First-principles data

orthorhombic silver iron sulfide in Pna21, No. 33, (100) surface, slab: large by the study of adsorption in HSE06 (starting from r2SCAN's structures) => adsorption energy of NH3 by HSE06 -1.33 eV
tetragonal copper(II) gallate in P4122, No. 91, (110) surface, slab: large by the study of adsorption in HSE06 (starting from r2SCAN's structures) => adsorption energy of NH3 by HSE06 -1.08 eV
trigonal Ca2BeZn3P4 in P-3m1, No. 164, (0001) surface by the study of adsorption in HSE06 (starting from r2SCAN's structures) => adsorption energy of NH3 by HSE06 -1.05 eV